Simulation summary

Crystal, Symmetry, expt., Theory, Result
SiH4, "P2_1/c, #14", -, r²SCAN+rVV10, magnitude of the lattice energy 19.1 kJ mol⁻¹
CaMgSn3S8, "R3m, #160", -, DFT-r2SCAN, formation energy -0.91 eV per atom
CsTaI6, C2/c, -, DFT-HSE06, calculated smallest direct gap 1.64 eV
Ag2O, "Immm, #71", "Ag2O (cubic, Pn-3m): density = 7.2 g/cm³ (298 K), cohesive energy = 2.9219 eV per atom (0 K)", DFT-PBE, mass density 8.41 g/cm^3; energy relative to competing phases 70 meV per atom; atomisation energy per atom 2.75 eV per atom; density of states at the Fermi level 0.26 per eV per atom